Simulation summary

AuGeN in P63cm
functional: r²SCAN
crystal density: 9.36 g/cm^3
energy relative to competing phases: 189 meV/atom
E_coh: 3.94 eV atom⁻¹
DOS at the Fermi level: 0.16 per eV per atom

AgBi2SbO6 in P-1
functional: r2SCAN+rVV10
atomic volume: 14.7 Å3/atom

MgVO2 in C2/m
functional: r2SCANh
atomic volume: 9.6 Å3/atom

cubic distrontium silicide
functional: r²SCAN
crystal density: 3.04 g/cm^3
E_coh: 3.21 eV atom⁻¹

Mn2HfF12 in R-3
functional: r2SCAN+U
atomic volume: 14.0 Å3/atom

(NH4)2KSiF7 in P212121
functional: r²SCAN
atomic volume: 9.2 Å3/atom

Pd2Ir2S5 in P1
functional: r2SCAN+rVV10
total magnetic moment per atom: 0.00 Bohr magnetons per atom

CaCoCrVSe6 in Cm
functional: r²SCAN
crystal density: 4.89 g/cm^3
energy relative to competing phases: 71 meV/atom
E_coh: 3.97 eV atom⁻¹
DOS at the Fermi level: 0.38 per eV per atom

VCrAl (0001) surface in P3m1
functional: r²SCAN
surface energy σ: 2.11 J m⁻²

ordered W0.5Mo0.5O3 in Fm-3m
functional: PBEsol
bulk modulus B0: 222 GPa

Mg2CoSe3 in Imm2
functional: r2SCAN+rVV10
formation energy per atom: -1.06 eV atom⁻¹

Sc3Zr3NiSb2 in P-62m
functional: PBEsol
total magnetic moment per atom: 0.00 Bohr magnetons per atom

PtAl4Ge5 in R-3m
functional: r²SCAN
atomic volume: 20.7 Å3/atom

HfAlC in P-3
functional: r²SCAN
atomic volume: 14.2 Å3/atom

Mo4Fe4AlSi3 in Pm
functional: r²SCAN
atomic volume: 13.3 Å3/atom

Mn3F8 in P-1
functional: r2SCAN+U
calculated minimum direct band gap: 1.16 eV